crystal  theory  remark  ΔE$_{r}$ (each adsorbed species calculated separately) [eV]
the reaction CCO* → CO* + C* on Ir(100)  RPBE//rev-vdW-DF2  not checked against measurements  -1.00
reaction Rh(MeCp)* → Rh(cyclo[C(CH2)CHCHCHCH])* + H* on Rh(100)  r2SCAN+rVV10//rev-vdW-DF2  this method puts whole depositions too far uphill; a ligand is bound by another atom than usual; an adsorbate's ring lies on the surface, and has nearly left its metal  -0.50